{"formula": "ZrTeS4", "sg": "P2/m, monoclinic", "case": "two-dimensional (2D) nanosheet, number of layers: 1", "xc": "HISS+SOC", "ionization energy [eV]": 6.5}
{"formula": "In2CuAu3Sn3", "sg": "P3m1, trigonal", "case": "substitutional magnesium on the indium site (MgIn) (4-fold site), site fraction 1/8", "xc": "HSE06", "remark": "doubtful", "substitution energy [eV]": -0.7}
{"formula": "Au2Sn3", "sg": "R-3c", "xc": "HSEsol", "density of states within about 0.4 eV of the Fermi level [states/eV per atom]": 0.346}
{"formula": "MoPt2Ag", "sg": "P4/mmm, tetragonal", "case": "(1 1 0) slab, 3.9 Å thin film", "xc": "WC", "remark": "doubtful: it includes the strain energy of another functional's geometry", "surface energy [J/m2]": 2.4}